Calculated properties

Q: What does PBEsol give for the (10-10) surface of Y3FeAl3Sn2 (space group P-62m) (12.4 Å film)?
A: The surface energy σ is 1.2 J/m².

Task: estimate the PBEsol result for the rhombohedral MgPbSe2 (11-20) surface (space group R3m) (t_film = 8.0 Å).
Answer: surface energy σ 0.4 J/m²

Task: estimate the r2SCAN result for the (001) surface of Sr2CuP2O8 (space group C2/m) (12.6 Å film) (remark: not the ground state).
Answer: net magnetization 0.1 μB per atom

Q: What does HSEsol give for the orthorhombic Mo2Nb3W (100) surface (space group Cmmm) (t_film = 6.8 Å)?
A: The average DOS within approximately ±0.2 eV of the Fermi level is 0.873 states/eV per atom.

Task: estimate the AM05 result for cubic TeZn (space group F-43m).
Answer: computed largest eigenvalue gap in the neighborhood of the Fermi level 1.203 eV and computed HOMO-LUMO energy gap ΔEHL 1.203 eV
When it is measured, the band gap is 2.25 eV (cubic, 300 K).

Q: What does r2SCAN+rVV10 give for Pb_Ge in hexagonal GeI2 (space group P63mc) (1 in every 8 substituted)?
A: The a-axis lattice constant is 4.267 Å, the c is 13.87 Å, the mean distance between the dopant and its 6 nearest neighbours is 3.173 Å and the relative change in volume per atom is 2.478 %.

Task: estimate the MACE-MPA-0 (machine-learned potential) result for hexagonal Se2TeZn3 (space group P63mc).
Answer: V/N 26 Å^3/atom

Q: What does PBEsol give for C_N (site 1 of 6) in rhombohedral B5Ga2N6P (space group R3m) (x_C = 4.17%)?
A: The average DOS within approximately ±0.4 eV of the Fermi level is 0.019 states/eV per atom.

Q: What does PBEsol give for Fe substituting for Ru in MgRu2Ge2 (space group P4/mbm) (1 in 12)?
A: The substitution energy is 0.5 eV.

Q: What does optB88-vdW give for Cd_Cu in tetragonal Cu2O2Sr (space group I41/amd) (x_Cd = 12.5%)?
A: The computed HOMO-LUMO energy gap ΔEHL is 0.000 eV.

Q: What does HSE06 give for Sn substituting for Al (next to 4 As) in GaAl3P2As2 (space group P-4m2) (1 in 12)?
A: The substitution energy is 2.2 eV.

Task: estimate the r2SCAN result for the (100) surface of YAu (space group Cmcm) (9.2 Å film).
Answer: average DOS within approximately ±0.2 eV of the Fermi level 0.603 states/eV per atom

Q: What does r2SCAN+rVV10 give for the tetragonal Cr2Ga4Sc (101) surface (space group I4/mmm) (t_film = 3.9 Å) (remark: doubtful: the cell's symmetry or starting geometry may have kept it from a lower structure)?
A: The workfunction is 4.6 eV.

Task: estimate the GLLB-SC result for a two-dimensional structure of trigonal S5TeZr3 (space group P31m) (2-layer-thick film).
Answer: computed VBM–CBM gap 1.7 eV

Task: estimate the r2SCAN result for neutral v_Te (site 2 of 2) in rhombohedral BaSrTe2 (space group R3m) (28-site supercell) (remark: doubtful: the moment doesn't fit the electron count, so bands are partly filled on this k-mesh).
Answer: net spin magnetic moment per cell 0.750 Bohr magnetons and max. atomic spin moment ms 0.020 Bohr magnetons

Q: What does r2SCAN give for LaYNi4Ga2 (space group P-6m2)?
A: The average DOS within approximately ±0.4 eV of the Fermi level is 0.619 states/eV per atom.

Task: estimate the HSE06 result for the rhombohedral C2Ta3 (11-20) surface (space group R-3m) (t_film = 7.8 Å).
Answer: average DOS within approximately ±0.2 eV of the Fermi level 0.495 states/eV per atom

Q: What does r2SCAN+D3(BJ) give for neutral v_S (next to 1 Hf and 2 Ti) in monoclinic HfS2Se2Ti (space group Pm) (24-atom supercell, elemental reference states)?
A: The E_f is 2.9 eV.

Q: What does PBEsol+D3(BJ) give for a slab model of the (100) surface of AgBr2Cs (≈10 Å thick, Ag → Cu substitution at the outermost Ag sites)?
A: The computed minimum direct band gap is 2.298 eV.

Task: estimate the r2SCAN result for the tetragonal CuHfPdPt (100) surface (space group I-4m2) (t_film = 7.9 Å).
Answer: surface energy σ 2.2 J/m²

Q: What does LDA give for perovskite AlCTi3?
A: The average DOS within approximately ±0.4 eV of the Fermi level is 0.687 states/eV per atom.

Q: What does HSE06 give for the rhombohedral KLiSbTl (11-20) surface (space group R3m) (t_film = 9.4 Å)?
A: The ionization potential (IP) is 3.6 eV.

Q: What does HSE06 give for monoclinic Ge5Rh10Si (space group Pm)?
A: The V/N is 14 Å^3/atom.

Q: What does PBEsol give for orthorhombic CaGaIr2Y (space group Imm2)?
A: The bulk modulus K is 118 GPa.

Q: What does r2SCAN give for the trigonal CoRh (11-20) surface (space group P-3m1) (t_film = 7.8 Å)?
A: The workfunction is 4.5 eV.

Task: estimate the HSE06 result for orthorhombic Al4IrNiRh (space group Amm2).
Answer: computed VBM–CBM gap 0.0 eV

Task: estimate the r2SCAN+D3(BJ)-ATM result for K substituting for Ba in Ba2AuAg3Sn4 (space group C222) (1 in 6).
Answer: average DOS within approximately ±0.4 eV of the Fermi level 0.452 states/eV per atom

Q: What does MACE-MPA-0 (machine-learned potential) give for trigonal Ba4Ir2O9 (space group P-3m1)?
A: The isotropic shear modulus μ (Hill approximation) is 41.01 GPa, the VRH Young's modulus is 103.9 GPa, the elastic stiffness constant C11 is 141.2 GPa, the elastic stiffness constant C12 is 55.21 GPa, the elastic stiffness constant C13 is 48.44 GPa and the elastic stiffness constant C33 is 96.39 GPa.

Task: estimate the HSE06 result for the high-temperature BaO3Si (001) surface (t_film = 12.4 Å).
Answer: computed VBM–CBM gap 5.2 eV

Task: estimate the r2SCAN result for the cubic Tl3Yb (111) surface (space group Pm-3m) (t_film = 10.9 Å).
Answer: workfunction 3.7 eV

Q: What does HSE06 give for the monoclinic Au6ScZr2 (010) surface (space group C2/m) (t_film = 15.3 Å)?
A: The workfunction is 4.5 eV.

Task: estimate the r2SCAN result for the (100) surface of Nb8Mn (space group I4/mmm) (19.3 Å film).
Answer: average DOS within approximately ±0.2 eV of the Fermi level 1.037 states/eV per atom